r2SCAN predicts that Sn3Ag4PtLi4 in P3m1 has a formation energy of -0.34 eV per atom.
r2SCAN predicts that the (131) facet of Ga2Pd3La2 in Cmcm has a surface energy of 1.10 J/m².
r2SCAN gives V26RhN27 in P-6m2 a formation energy of -1.27 eV per atom.
a calculation of Ce³⁺'s light (r2SCAN+U ΔSCF and a learned potential's force constants) predicts that LiGdSi2N4 in I-4 has a width of each of Ce³⁺'s two emission bands at 300 K of 161 meV.
HSE06 gives ThTi2O6 in P-31m a calculated least direct gap of 5.00 eV, a calculated band gap with spin-orbit coupling of 4.83 eV, a density of 6.28 g/cm³ and an energy above competing phases of 17 meV/atom. As measured, ThTi2O6 (C2/m) has a density of 6.13 g/cm³ (synthetic, calcined hydroxides, X-ray diffraction).
r2SCAN predicts that Ta2InS4 in Pmm2 has a volume of 22.1 Å³ per atom.
r2SCAN gives Re2W7B4C7 in Pmm2 a shear modulus of 306 GPa and a Young's modulus of 727 GPa.
r2SCAN predicts that Zr2CuSb3 in P-4m2 has a bulk modulus of 98 GPa.